DFT results

orthorhombic ScCoSi3 in Cmmm / r2SCAN / bulk modulus B0 139 GPa
tetragonal ordered Hf0.5Ti0.5Al in P4/mmm / r2SCAN / bulk modulus B0 118 GPa
Ti5C4N in Immm / r2SCAN / bulk modulus B0 271 GPa
Cr3Fe3GeAs2 in P-62m / r2SCAN / bulk modulus B0 89 GPa
triclinic GaPSeS3 in P1 / r2SCAN / bulk modulus B0 25 GPa
Y4Al3 in P6/mmm / r2SCAN / bulk modulus B0 62 GPa
monoclinic In(TeO3)Cl in P21/c / r²SCAN+rVV10 / bulk modulus B0 46 GPa
Ba3SrBiO6 in R-3 / r2SCAN / bulk modulus B0 78 GPa
tetragonal CaRuRhC2 in I-4m2 / r2SCAN / bulk modulus B0 126 GPa
Li3PrSb2 in P-3m1 / r2SCAN / bulk modulus B0 44 GPa
Na4Si23 in Pm-3n / r2SCAN / bulk modulus B0 84 GPa
LaAg4Ga2 in Cmmm / r2SCAN / bulk modulus B0 86 GPa